Calculated properties

Q: What does r²SCAN give for a Zn atom (bonded to 5 O; 3.87 Å from the defect) at an O vacancy holding one H (charge -1; as H on metal; the missing O was bonded to 1 In, 1 Ga and 2 Zn; nearest metals Zn at 1.9 Å, Ga at 1.9 Å, In at 2.3 Å, Zn at 2.4 Å and Ga at 3.5 Å) in low-density a-InGaZnO4 (ρ = 5.53 g/cm³) (remark: not checked against measurements; a learned potential made the glass; it may ionize in a larger cell; metals trap two of the electrons, and in HSE06 such forms are almost never as stable as charge +1; without the cell's charged background, about 0.2 eV higher per unit of positive charge; with the core hole its sign may differ)?
A: The initial-state Zn 1s binding-energy shift (relative to its element's mean in the defect-free film) is 0.10 eV and the initial-state Zn 1s binding-energy shift (relative to the same atom without the defect) is -0.28 eV.